{"compound": "isolated neutral Al–Hg diatomic system", "system": "lowest-energy state found, with respect to the isolated atoms", "method": "scalar-relativistic MP2", "remark": "not checked against measurements", "interaction energy (0.6 Å apart) [eV]": 856.6, "interaction energy (0.7 Å apart) [eV]": 513.1, "interaction energy (0.8 Å apart) [eV]": 323.0, "interaction energy (0.9 Å apart) [eV]": 207.2, "interaction energy (1 Å apart) [eV]": 131.7, "interaction energy (1.1 Å apart) [eV]": 84.42}
{"compound": "an isolated pair of neutral As and La atoms", "system": "lowest electronic state found, relative to the separate atoms", "method": "scalar-relativistic MP2", "remark": "not checked against measurements", "interaction energy (0.9 Å apart) [eV]": 333.0, "interaction energy (1 Å apart) [eV]": 217.0, "interaction energy (1.1 Å apart) [eV]": 145.6, "interaction energy (1.2 Å apart) [eV]": 98.58, "interaction energy (1.3 Å apart) [eV]": 66.66, "interaction energy (1.4 Å apart) [eV]": 44.46}
{"compound": "isolated neutral Tc–Ir diatomic system", "system": "lowest-energy state found, with respect to the isolated atoms", "method": "scalar-relativistic PBE0", "remark": "not checked against measurements; lacks spin-orbit coupling, which matters here", "interaction energy (1.8 Å apart) [eV]": -0.649, "interaction energy (2 Å apart) [eV]": -2.709}
{"compound": "isolated neutral B–Cu diatomic system", "system": "lowest-energy state found, with respect to the isolated atoms", "method": "scalar-relativistic PBE0", "remark": "not checked against measurements", "interaction energy (0.35 Å apart) [eV]": 816.5, "interaction energy (0.4 Å apart) [eV]": 586.6, "interaction energy (0.45 Å apart) [eV]": 429.0, "interaction energy (0.5 Å apart) [eV]": 315.0, "interaction energy (0.6 Å apart) [eV]": 169.7, "interaction energy (0.7 Å apart) [eV]": 92.85}
{"compound": "isolated neutral Rh–Pt diatomic system", "system": "lowest-energy state found, with respect to the isolated atoms", "method": "scalar-relativistic CCSD(T)", "remark": "not checked against measurements", "interaction energy (0.4 Å apart) [eV]": 7901.9, "interaction energy (1 Å apart) [eV]": 254.6}
{"compound": "isolated neutral Ag–Ta diatomic system", "system": "lowest-energy state found, with respect to the isolated atoms", "method": "scalar-relativistic LDA", "remark": "not checked against measurements; lacks spin-orbit coupling, which matters here", "interaction energy (1.8 Å apart) [eV]": 4.222, "interaction energy (2 Å apart) [eV]": 0.194, "interaction energy (2.2 Å apart) [eV]": -1.511, "interaction energy (2.4 Å apart) [eV]": -2.125}
{"compound": "isolated neutral V–Kr diatomic system", "system": "lowest-energy state found, with respect to the isolated atoms", "method": "scalar-relativistic r²SCAN", "remark": "not checked against measurements; r2SCAN's free V atom has a configuration that isn't the lowest in CCSD(T)", "interaction energy (1.5 Å apart) [eV]": 17.68, "interaction energy (1.6 Å apart) [eV]": 11.97, "interaction energy (1.8 Å apart) [eV]": 5.349, "interaction energy (2 Å apart) [eV]": 2.294, "interaction energy (2.2 Å apart) [eV]": 0.934, "interaction energy (2.4 Å apart) [eV]": 0.356}
{"compound": "isolated neutral Pd–W diatomic system", "system": "lowest-energy state found, with respect to the isolated atoms", "method": "scalar-relativistic LDA", "remark": "not checked against measurements", "interaction energy (0.4 Å apart) [eV]": 7646.8, "interaction energy (0.45 Å apart) [eV]": 5288.4, "interaction energy (0.5 Å apart) [eV]": 3728.8, "interaction energy (0.6 Å apart) [eV]": 2000.8, "interaction energy (0.7 Å apart) [eV]": 1139.9, "interaction energy (0.8 Å apart) [eV]": 661.0}
{"compound": "isolated neutral Li–Si diatomic system", "system": "lowest-energy state found, with respect to the isolated atoms", "method": "scalar-relativistic PBE0", "remark": "not checked against measurements", "interaction energy (0.25 Å apart) [eV]": 697.0, "interaction energy (0.3 Å apart) [eV]": 500.0, "interaction energy (0.35 Å apart) [eV]": 370.4, "interaction energy (0.4 Å apart) [eV]": 276.4, "interaction energy (0.45 Å apart) [eV]": 207.0, "interaction energy (0.5 Å apart) [eV]": 156.0}
{"compound": "isolated neutral Li–Tc diatomic system", "system": "lowest-energy state found, with respect to the isolated atoms", "method": "scalar-relativistic MP2", "remark": "not checked against measurements", "interaction energy (0.35 Å apart) [eV]": 798.0, "interaction energy (0.4 Å apart) [eV]": 565.1, "interaction energy (0.45 Å apart) [eV]": 406.9, "interaction energy (0.5 Å apart) [eV]": 298.7, "interaction energy (0.6 Å apart) [eV]": 170.0, "interaction energy (0.7 Å apart) [eV]": 102.5}
{"compound": "an isolated pair of neutral Br and Rb atoms", "system": "lowest electronic state found, relative to the separate atoms", "method": "scalar-relativistic LDA", "remark": "not checked against measurements", "interaction energy (1.3 Å apart) [eV]": 54.72, "interaction energy (1.4 Å apart) [eV]": 38.09, "interaction energy (1.5 Å apart) [eV]": 26.83, "interaction energy (1.6 Å apart) [eV]": 18.76, "interaction energy (1.8 Å apart) [eV]": 7.633, "interaction energy (2 Å apart) [eV]": 1.568}
{"compound": "isolated neutral Mg–I diatomic system", "system": "lowest-energy state found, with respect to the isolated atoms", "method": "scalar-relativistic PBE0", "remark": "not checked against measurements", "interaction energy (1.1 Å apart) [eV]": 74.94, "interaction energy (1.2 Å apart) [eV]": 51.68, "interaction energy (1.3 Å apart) [eV]": 36.21, "interaction energy (1.4 Å apart) [eV]": 25.36, "interaction energy (1.5 Å apart) [eV]": 17.46, "interaction energy (1.6 Å apart) [eV]": 11.62}
{"compound": "isolated neutral Li–Te diatomic system", "system": "lowest-energy state found, with respect to the isolated atoms", "method": "scalar-relativistic r²SCAN", "remark": "not checked against measurements", "interaction energy (0.35 Å apart) [eV]": 911.7, "interaction energy (0.4 Å apart) [eV]": 654.6, "interaction energy (0.45 Å apart) [eV]": 487.1, "interaction energy (0.5 Å apart) [eV]": 372.0, "interaction energy (0.6 Å apart) [eV]": 224.3, "interaction energy (0.7 Å apart) [eV]": 137.0}
{"compound": "an isolated pair of neutral Ba and Pt atoms", "system": "lowest electronic state found, relative to the separate atoms", "method": "scalar-relativistic CCSD(T)", "remark": "not checked against measurements; lacks spin-orbit coupling, which matters here", "interaction energy (2 Å apart) [eV]": -1.662, "interaction energy (2.2 Å apart) [eV]": -3.830}
{"compound": "isolated neutral Rb–Hf diatomic system", "system": "lowest-energy state found, with respect to the isolated atoms", "method": "scalar-relativistic r²SCAN", "remark": "not checked against measurements; lacks spin-orbit coupling, which matters here", "interaction energy (1.8 Å apart) [eV]": 10.06, "interaction energy (2 Å apart) [eV]": 4.806, "interaction energy (2.2 Å apart) [eV]": 2.287, "interaction energy (2.4 Å apart) [eV]": 1.024, "interaction energy (2.6 Å apart) [eV]": 0.341, "interaction energy (2.8 Å apart) [eV]": -0.042}
{"compound": "isolated neutral Rh–La diatomic system", "system": "lowest-energy state found, with respect to the isolated atoms", "method": "scalar-relativistic r²SCAN", "remark": "not checked against measurements; r2SCAN's free La atom has a configuration that isn't the lowest in CCSD(T)", "interaction energy (1.1 Å apart) [eV]": 152.6, "interaction energy (1.2 Å apart) [eV]": 90.93, "interaction energy (1.3 Å apart) [eV]": 53.14, "interaction energy (1.4 Å apart) [eV]": 29.74, "interaction energy (1.5 Å apart) [eV]": 15.12, "interaction energy (1.6 Å apart) [eV]": 5.990}
{"compound": "isolated neutral Rh–Os diatomic system", "system": "lowest-energy state found, with respect to the isolated atoms", "method": "scalar-relativistic LDA", "remark": "not checked against measurements; lacks spin-orbit coupling, which matters here", "interaction energy (1.8 Å apart) [eV]": -2.766, "interaction energy (2 Å apart) [eV]": -5.180, "interaction energy (2.2 Å apart) [eV]": -5.679}
{"compound": "isolated neutral N–Te diatomic system", "system": "lowest-energy state found, with respect to the isolated atoms", "method": "scalar-relativistic Hartree-Fock", "remark": "not checked against measurements", "interaction energy (1 Å apart) [eV]": 70.60, "interaction energy (1.1 Å apart) [eV]": 44.57, "interaction energy (1.2 Å apart) [eV]": 26.94, "interaction energy (1.3 Å apart) [eV]": 15.73, "interaction energy (1.4 Å apart) [eV]": 8.858, "interaction energy (1.5 Å apart) [eV]": 4.772}
{"compound": "isolated neutral Se–Ag diatomic system", "system": "lowest-energy state found, with respect to the isolated atoms", "method": "scalar-relativistic MP2", "remark": "not checked against measurements", "interaction energy (1 Å apart) [eV]": 177.3, "interaction energy (1.1 Å apart) [eV]": 109.1, "interaction energy (1.2 Å apart) [eV]": 67.58, "interaction energy (1.3 Å apart) [eV]": 41.96, "interaction energy (1.4 Å apart) [eV]": 25.86, "interaction energy (1.5 Å apart) [eV]": 15.56}
{"compound": "isolated neutral Si–Ti diatomic system", "system": "lowest-energy state found, with respect to the isolated atoms", "method": "scalar-relativistic ωB97M-V", "remark": "not checked against measurements", "interaction energy (0.45 Å apart) [eV]": 923.4, "interaction energy (0.5 Å apart) [eV]": 685.8, "interaction energy (0.6 Å apart) [eV]": 409.4, "interaction energy (0.7 Å apart) [eV]": 265.6, "interaction energy (0.8 Å apart) [eV]": 176.5, "interaction energy (0.9 Å apart) [eV]": 113.2}
{"compound": "isolated neutral O–Mo diatomic system", "system": "lowest-energy state found, with respect to the isolated atoms", "method": "scalar-relativistic ωB97M-V", "remark": "not checked against measurements", "interaction energy (0.45 Å apart) [eV]": 922.8, "interaction energy (0.5 Å apart) [eV]": 685.9, "interaction energy (0.6 Å apart) [eV]": 386.0, "interaction energy (0.7 Å apart) [eV]": 213.2, "interaction energy (0.8 Å apart) [eV]": 116.9, "interaction energy (0.9 Å apart) [eV]": 63.86}
{"compound": "isolated neutral Ca–Bi diatomic system", "system": "lowest-energy state found, with respect to the isolated atoms", "method": "scalar-relativistic MP2", "remark": "not checked against measurements; lacks spin-orbit coupling, which matters here", "interaction energy (1.8 Å apart) [eV]": 10.93, "interaction energy (2 Å apart) [eV]": 5.229, "interaction energy (2.2 Å apart) [eV]": 2.365}
{"compound": "isolated neutral Ne–Nb diatomic system", "system": "lowest-energy state found, with respect to the isolated atoms", "method": "scalar-relativistic LDA", "remark": "not checked against measurements", "interaction energy (1.8 Å apart) [eV]": 1.502, "interaction energy (2 Å apart) [eV]": 0.398, "interaction energy (2.2 Å apart) [eV]": 0.050, "interaction energy (2.4 Å apart) [eV]": -0.037, "interaction energy (2.6 Å apart) [eV]": -0.050}
{"compound": "isolated neutral Ti–Tl diatomic system", "system": "lowest-energy state found, with respect to the isolated atoms", "method": "scalar-relativistic Hartree-Fock", "remark": "not checked against measurements", "interaction energy (0.7 Å apart) [eV]": 762.0, "interaction energy (0.8 Å apart) [eV]": 456.4, "interaction energy (0.9 Å apart) [eV]": 286.0}
{"compound": "isolated neutral Cd–W diatomic system", "system": "lowest-energy state found, with respect to the isolated atoms", "method": "scalar-relativistic LDA", "remark": "not checked against measurements", "interaction energy (0.4 Å apart) [eV]": 7909.4, "interaction energy (0.45 Å apart) [eV]": 5455.0, "interaction energy (0.5 Å apart) [eV]": 3862.7, "interaction energy (0.6 Å apart) [eV]": 2090.8, "interaction energy (0.7 Å apart) [eV]": 1195.4, "interaction energy (0.8 Å apart) [eV]": 698.2}
{"compound": "isolated neutral B–Zr diatomic system", "system": "lowest-energy state found, with respect to the isolated atoms", "method": "scalar-relativistic MP2", "remark": "not checked against measurements", "interaction energy (0.9 Å apart) [eV]": 59.27, "interaction energy (1 Å apart) [eV]": 35.44, "interaction energy (1.1 Å apart) [eV]": 21.15, "interaction energy (1.2 Å apart) [eV]": 11.85, "interaction energy (1.3 Å apart) [eV]": 6.152, "interaction energy (1.4 Å apart) [eV]": 2.531}
{"compound": "isolated neutral Mg–Se diatomic system", "system": "lowest-energy state found, with respect to the isolated atoms", "method": "scalar-relativistic r²SCAN", "remark": "not checked against measurements", "interaction energy (0.5 Å apart) [eV]": 831.0, "interaction energy (0.6 Å apart) [eV]": 485.4, "interaction energy (0.7 Å apart) [eV]": 282.5, "interaction energy (0.8 Å apart) [eV]": 168.1, "interaction energy (0.9 Å apart) [eV]": 104.4, "interaction energy (1 Å apart) [eV]": 67.67}
{"compound": "an isolated pair of neutral Zr and Cs atoms", "system": "lowest electronic state found, relative to the separate atoms", "method": "scalar-relativistic CCSD(T)", "remark": "not checked against measurements; less sure, as one determinant describes the pair poorly", "interaction energy (2.2 Å apart) [eV]": 3.134, "interaction energy (2.4 Å apart) [eV]": 1.290, "interaction energy (2.6 Å apart) [eV]": 0.437}
{"compound": "isolated neutral Sr–In diatomic system", "system": "lowest-energy state found, with respect to the isolated atoms", "method": "scalar-relativistic CCSD(T)", "remark": "not checked against measurements", "interaction energy (0.9 Å apart) [eV]": 350.7, "interaction energy (1 Å apart) [eV]": 223.5, "interaction energy (1.1 Å apart) [eV]": 147.7, "interaction energy (1.2 Å apart) [eV]": 100.4, "interaction energy (1.3 Å apart) [eV]": 69.59, "interaction energy (1.4 Å apart) [eV]": 48.86}
{"compound": "isolated neutral Cr–Se diatomic system", "system": "lowest-energy state found, with respect to the isolated atoms", "method": "scalar-relativistic LDA", "remark": "not checked against measurements", "interaction energy (2 Å apart) [eV]": -3.616}
{"compound": "isolated neutral Cl–Xe diatomic system", "system": "lowest-energy state found, with respect to the isolated atoms", "method": "scalar-relativistic r²SCAN", "remark": "not checked against measurements", "interaction energy (0.25 Å apart) [eV]": 9507.2, "interaction energy (0.3 Å apart) [eV]": 6308.8, "interaction energy (0.35 Å apart) [eV]": 4257.2, "interaction energy (0.4 Å apart) [eV]": 2990.4, "interaction energy (0.45 Å apart) [eV]": 2178.4, "interaction energy (0.5 Å apart) [eV]": 1638.0}
{"compound": "isolated neutral Mg–Tl diatomic system", "system": "lowest-energy state found, with respect to the isolated atoms", "method": "scalar-relativistic CCSD(T)", "remark": "not checked against measurements; lacks spin-orbit coupling, which matters here", "interaction energy (1.5 Å apart) [eV]": 17.53, "interaction energy (1.6 Å apart) [eV]": 12.38, "interaction energy (1.8 Å apart) [eV]": 6.242, "interaction energy (2 Å apart) [eV]": 2.969, "interaction energy (2.2 Å apart) [eV]": 1.270, "interaction energy (2.4 Å apart) [eV]": 0.392}